First-principles data

According to r2SCAN with HSE06's opening, the amorphous SiO2/largely crystalline HfO2 stack with an Ac–Eu oxide layer, 75% Ac and 25% Eu (remark: a learned potential made the glass; 4f levels left out) has a computed slab Eg of 4.951 eV.
According to r2SCAN+rVV10, ZrTe3 (001)/ScAlO3 (100) has a shortest distance across the interface of 2.98 Å and a dipole-induced potential shift at the interface of -0.42 eV.
At the r2SCAN+rVV10 with HSE06 band edges level, the Sr3As4 (110)/KF (100) heterojunction shows a ΔEv (Sr3As4 relative to KF) of 5.75 eV and a ΔEc (Sr3As4 relative to KF) of -1.52 eV.
According to r2SCAN+rVV10, Bi2O2Se (112)/SrAu2O4 (101) has an interfacial work of separation of 1.71 J/m^2, a shortest distance across the interface of 2.10 Å and a dipole-induced potential shift at the interface of 0.33 eV.
At the r2SCAN+rVV10 with HSE06 band edges level, a HfSiS (001)/ThS2 (001) stack (remark: this method failed a lab check: a barrier's change between two metals on one substrate) shows an n-type barrier height of 0.90 eV and a p-type barrier height of 0.75 eV.
At the r2SCAN+rVV10 level, Yb (100)/CaO (100) shows a shortest distance across the interface of 2.45 Å and a dipole-induced potential shift at the interface of 2.35 eV.
At the r2SCAN+rVV10 level, cubic TaN (100)/CaAgAs (10-10) shows a shortest distance across the interface of 2.67 Å and a dipole-induced potential shift at the interface of -0.67 eV.
At the r2SCAN+rVV10 with HSE06 band edges level, the CaGe2O5 (100)/ZrS2 (0001) heterojunction shows a ΔEv (CaGe2O5 relative to ZrS2) of -2.38 eV and a ΔEc (CaGe2O5 relative to ZrS2) of 0.62 eV.
According to r2SCAN+rVV10, Sr3Ti2O7 (001)/InSbS3 (001) has an interfacial work of separation of 0.31 J/m^2, a shortest distance across the interface of 2.99 Å and a dipole-induced potential shift at the interface of -0.79 eV.
At the HSE06+SOC level, the Al0.6875In0.3125As/GaSb0.5625P0.4375 heterojunction on In0.4375Ga0.5625As(001) shows a ΔEc (GaSb0.5625P0.4375 relative to Al0.6875In0.3125As) of -0.028 eV, a ΔEv (Al0.6875In0.3125As relative to GaSb0.5625P0.4375) of -0.678 eV, a computed bandgap of Al0.6875In0.3125As of 1.798 eV and a computed bandgap of GaSb0.5625P0.4375 of 1.092 eV.
At the r2SCAN+rVV10 with HSE06 band edges level, I4/m Hf5Te4(110) on R-3c In5Cl9(01-12) (remark: this method failed a lab check: a barrier's change between two metals on one substrate) shows an n-type barrier height of 0.35 eV and a p-type barrier height of 3.33 eV.
At the r2SCAN level, the a-Al2O3/Sn3Cr interface (remark: a learned potential made the glass) shows a work function of the separated electrode of 4.227 eV and an unrelaxed work of adhesion of 0.431 J/m^2.